First-principles data

At the DFT-PBEsol level, AgInBr4 (I-4) (at 3 GPa) shows a lowest optical phonon frequency at Γ (imaginary shown as negative) of 36.11 cm⁻¹.
At the HSE12s level, 3R-NbSe2 (R3m) (+0.5% biaxial strain in the (0001) plane) shows an electronic density of states near the Fermi level (within about 0.2 eV) of 0.786 states/eV per atom and a Fermi velocity averaged over the Fermi surface of 2.712 10⁵ m/s.